Simulation summary

According to PET-OMAD-S (machine-learned potential), rhombohedral ordered SrSe₀.₅Te₀.₅ [R3̄m, rhombohedral] has a heat of formation of -1.9 eV per atom.